First-principles data

At the phonons alone in r2SCAN, at 300 K level, orthorhombic Y5AsS4 (Immm) shows an electron mean free path λ at room temperature (r2SCAN, with any SOC correction) of 5.2 nm and a ρph(300 K) from r2SCAN with any SOC correction of 25.66 μΩ·cm.
At the the Boltzmann equation for a metal (on r2SCAN's electron-phonon coupling, with PBEsol's spin-orbit correction) level, rhombohedral Hf2CN (R-3m) shows an electron mean free path λ at room temperature (r2SCAN, with any SOC correction) of 9.7 nm, a resistivity due to electron-phonon scattering at room temperature of 11.19 μΩ·cm, a ρ(300 K) for 8 nm × 8 nm wire (r2SCAN, SOC-corrected where applicable) of 24.8 μΩ·cm, a τ_Drude (300 K, r2SCAN, SOC-corrected where applicable) of 9.1 fs, a r2SCAN electrical resistivity anisotropy ratio (max/min, including any SOC correction) of 1.10 and a ρph(300 K) along the best-conducting direction (r2SCAN, SOC-corrected where applicable) of 10.85 μΩ·cm.
According to phonons alone in r2SCAN, at 300 K, rhombohedral Ba4O3 (R-3m) has an electron mean free path λ at room temperature (r2SCAN, with any SOC correction) of 4.3 nm and a ρph(300 K) from r2SCAN with any SOC correction of 83.29 μΩ·cm.
According to phonons alone in r2SCAN, at 300 K, tetragonal Li2PdH2 (I4/mmm) has an electron mean free path λ at room temperature (r2SCAN, with any SOC correction) of 38.5 nm and a ρph(300 K) from r2SCAN with any SOC correction of 10.83 μΩ·cm.
According to the Boltzmann equation for a metal (on r2SCAN's electron-phonon coupling, with PBEsol's spin-orbit correction), rhombohedral Pt3Cd2In2 (R-3m) has an electron mean free path λ at room temperature (r2SCAN, with any SOC correction) of 18.2 nm, a ρph(300 K) from r2SCAN with any SOC correction of 9.47 μΩ·cm, a ρ(300 K) for 8 nm × 8 nm wire (r2SCAN, SOC-corrected where applicable) of 19.0 μΩ·cm, a τ_Drude(300 K) of 18.0 fs, a r2SCAN electrical resistivity anisotropy ratio (max/min, including any SOC correction) of 2.65 and a ρph(300 K) along the best-conducting direction (r2SCAN, SOC-corrected where applicable) of 7.50 μΩ·cm.
According to the Boltzmann equation for a metal (on r2SCAN's electron-phonon coupling, with PBEsol's spin-orbit correction), Hf4ZrC5 (I4/m) has an electron mean free path λ at room temperature (r2SCAN, with any SOC correction) of 25.0 nm, a ρph(300 K) from r2SCAN with any SOC correction of 15.02 μΩ·cm, a ρ(300 K) for 8 nm × 8 nm wire (r2SCAN, SOC-corrected where applicable) of 42.4 μΩ·cm, a τ_Drude (300 K, r2SCAN, SOC-corrected where applicable) of 29.1 fs, a resistivity anisotropy ρ_max/ρ_min of 1.00 and an intrinsic (phonon-limited) resistivity along the easy transport direction at room temperature of 14.98 μΩ·cm.
At the phonons alone in r2SCAN, at 300 K level, hexagonal InZr3N2 (P63/mmc) shows an electron mean free path λ at room temperature (r2SCAN, with any SOC correction) of 2.9 nm and a ρph(300 K) from r2SCAN with any SOC correction of 89.78 μΩ·cm.
According to phonons alone in r2SCAN, at 300 K, tetragonal Li4Ca3 (I4/mmm) has an electron mean free path λ at room temperature (r2SCAN, with any SOC correction) of 17.3 nm and a ρph(300 K) from r2SCAN with any SOC correction of 8.16 μΩ·cm.
According to the Boltzmann equation for a metal (on r2SCAN's electron-phonon coupling, with PBEsol's spin-orbit correction), Sc2HfN3 (P-3m1) has an electron mean free path λ at room temperature (r2SCAN, with any SOC correction) of 11.7 nm, a resistivity due to electron-phonon scattering at room temperature of 13.26 μΩ·cm, a ρ(300 K) for 8 nm × 8 nm wire (r2SCAN, SOC-corrected where applicable) of 28.8 μΩ·cm, a τ_Drude (300 K, r2SCAN, SOC-corrected where applicable) of 12.9 fs, a r2SCAN electrical resistivity anisotropy ratio (max/min, including any SOC correction) of 1.38 and a ρph(300 K) along the best-conducting direction (r2SCAN, SOC-corrected where applicable) of 12.04 μΩ·cm.
At the phonons alone in r2SCAN, at 300 K level, Zr2TiRh3 (Immm) shows an electron mean free path λ at room temperature (r2SCAN, with any SOC correction) of 12.4 nm and a resistivity due to electron-phonon scattering at room temperature of 15.61 μΩ·cm.
According to the Boltzmann equation for a metal (on r2SCAN's electron-phonon coupling, with PBEsol's spin-orbit correction), monoclinic SbTe5 (P2/m) has an electron mean free path λ at room temperature (r2SCAN, with any SOC correction) of 5.9 nm, a ρph(300 K) from r2SCAN with any SOC correction of 83.26 μΩ·cm, a ρ(300 K) for 8 nm × 8 nm wire (r2SCAN, SOC-corrected where applicable) of 117.3 μΩ·cm, a τ_Drude (300 K, r2SCAN, SOC-corrected where applicable) of 10.2 fs, a resistivity anisotropy ρ_max/ρ_min of 1.48 and an intrinsic (phonon-limited) resistivity along the easy transport direction at room temperature of 72.26 μΩ·cm.
At the the Boltzmann equation for a metal (on r2SCAN's electron-phonon coupling, with PBEsol's spin-orbit correction) level, hexagonal TaRu7 (P-6m2) shows an electron mean free path λ at room temperature (r2SCAN, with any SOC correction) of 3.5 nm, a ρph(300 K) from r2SCAN with any SOC correction of 24.70 μΩ·cm, a ρ(300 K) for 8 nm × 8 nm wire (r2SCAN, SOC-corrected where applicable) of 23.8 μΩ·cm, a τ_Drude(300 K) of 6.1 fs, a r2SCAN electrical resistivity anisotropy ratio (max/min, including any SOC correction) of 1.55 and a ρph(300 K) along the best-conducting direction (r2SCAN, SOC-corrected where applicable) of 18.87 μΩ·cm.
According to phonons alone in r2SCAN, at 300 K, rhombohedral Pd3Se4 (R-3m) has an electron mean free path λ at room temperature (r2SCAN, with any SOC correction) of 7.9 nm and a ρph(300 K) from r2SCAN with any SOC correction of 23.15 μΩ·cm.
At the phonons alone in r2SCAN, at 300 K level, trigonal ZrAl4C4 (P-3m1) shows an electron mean free path λ at room temperature (r2SCAN, with any SOC correction) of 6.7 nm and a resistivity due to electron-phonon scattering at room temperature of 95.58 μΩ·cm.
At the phonons alone in r2SCAN, at 300 K level, TiNb3Al2C2 (P3m1) shows an electron mean free path λ at room temperature (r2SCAN, with any SOC correction) of 7.2 nm and a ρph(300 K) from r2SCAN with any SOC correction of 25.12 μΩ·cm.
At the phonons alone in r2SCAN, at 300 K level, Pr2Rh2Ge (C2/c) shows an electron mean free path λ at room temperature (r2SCAN, with any SOC correction) of 1.6 nm and a ρph(300 K) from r2SCAN with any SOC correction of 145.97 μΩ·cm.